When I1 K1 O6 Sn1 (P312, #149) is calculated with r²SCAN, the ab-plane hole mass is 13 m₀ and the c-axis hole effective mass is 29 m₀.